Computed values

When LaRh2Zn3 (P6/mmm, #191) (under uniaxial strain of +2% in the [1-100] direction, other dimensions fixed) is calculated with HSE06 (remark: without LO-TO splitting), the top zone-centre optical mode is 227 cm-1.